DFT results

| formula | case | method | remark | adsorption energy E_ads (negative if bound) [eV] |
|---|---|---|---|---|
| clean (110)-oriented GaAs surface | reaction InCl(g) → InCl* (adsorption of a growth species), 1.35 nm² surface cell | HSE06-D3(BJ)//r²SCAN+rVV10 | not checked against measurements | -1.73 |